First-principles data

| compound | system | theory | remark | stretching force constant between zirconium and each of its 2 nearest nitrogen atoms [eV/Å²] | Zr–N stretching force constant for the 3rd to 4th nearest N atoms [eV/Å²] |
|---|---|---|---|---|---|
| cubic BN | zirconium-on-boron substitution, electrically neutral, paramagnetic with 1 unpaired e⁻ | HSE06 hybrid DFT | from a small supercell, whose images affect the defect strongly; the force constants are rough | 30.1 | 24.8 |